Calculated properties

1. m-HfO2(-111) chlorinated to 9.2 Cl per nm², ligand transfer Cl* + HI → I* + HCl, which hands I to a top Hf atom (originally bonded to 4 O and 3 Cl), in-plane supercell area: 1.31 nm2: ωB97M-V//r²SCAN+rVV10 (remark: r2SCAN+rVV10 missed its lab check on barriers; a lower path may exist; includes the strain of a crowded layer; the saddle may be that of another motion) Ea from the adsorbed state 1.63 eV, transition-state energy relative to the separated reactants 1.35 eV
2. bare Ag(111), ordered monolayer of the phosphonic acid C6H6F9O3P (R-PO(OH)2 → RPO3H* + ½ H2, R = 1H,1H,2H,2H-perfluorohexyl), 2.78 molecules per nm², 1 per cell: optB88-vdW on rev-vdW-DF2 geometries (remark: not checked against measurements; noisy by about 0.05 eV) surface work function prior to functionalisation 4.79 eV
3. Mo(110) without adsorbates, one impact of a neutral 5 eV Cl atom, impacting along the normal, in-plane distances 0.87 Å from the uppermost Mo and 0.84 Å from an Mo 2.1 Å below the top, at 0 K: DFT-r2SCAN (remark: not checked against measurements; one trajectory, not a mean) net energy change after the Cl impact: relaxed slab with the Cl plus whatever left it at rest, minus pristine slab plus free Cl -4.32 eV
4. Os (P6_3/mmc, #194), V replacing Os at the I2 fault, (0001) plane,: RPBE on r²SCAN geometries (remark: not checked against measurements) E_seg at the site nearest the fault plane, negative for binding -0.044 eV
5. non-crystalline Ga-Zn oxide of metal composition Ga:Zn = 1:5, Zn atom (neighbours O at 1.96, 1.97 and 2.15 Å; H at 1.65 Å; nearest metal Zn at 2.80 Å; 1.65 Å from the defect) at an O vacancy holding one H (charge -1; as H on metal; the missing O was bonded to 4 Zn; nearest metals Zn at 1.6 Å, Zn at 1.8 Å, Zn at 2.1 Å, Zn at 2.3 Å and Zn at 3.1 Å): HSE06 ΔSCF on r²SCAN geometries (remark: not checked against measurements; a learned potential made the glass; it may ionize in a larger cell; metals trap two of the electrons, and in HSE06 such forms are almost never as stable as charge +1; without the cell's charged background, about 0.2 eV higher per unit of positive charge) core-electron binding energy shift ΔCEBE of Zn 2p from the Zn mean in the defect-free film 0.28 eV
6. luzonite Ga0.75Al0.25As, potassium at the aluminum position, chemically ordered alloy: DFT-HSE06 (remark: a charge may not be stable) PL FWHM (300 K, electron capture, initial charge -1) 0.27 eV
7. gaseous (SiMeCl2)2, name: 1,1,2,2-tetrachloro-1,2-dimethyldisilane: binary-encounter-Bethe (BEB) theory on G0W0 levels//ωB97X-D3(BJ) (remark: not checked against measurements) electron-impact total ionization cross section (TICS) at 100 eV 24.5 Å², electron-impact total ionization cross section (TICS) at 200 eV 18.8 Å², electron-impact total ionization cross section (TICS) at 500 eV 10.7 Å², electron-impact total ionization cross section (TICS) at 1000 eV 6.37 Å²
8. the gas-phase silylation Pt(CH3)2(cod) + Si2Cl6 → Pt(SiCl3)(CH3)(cod) + SiCl3CH3, cod: 1,5-cyclooctadiene: ωB97X-D3(BJ) entropy of the singlet transition state for step 2 of 2 relative to the separated reactants at 298 K and 1 bar -223.2 J/(mol K), vibrational zero-point term in H(TS) − H(separated reactants) for elementary step 2 of 2 along the singlet route 9.5 kJ/mol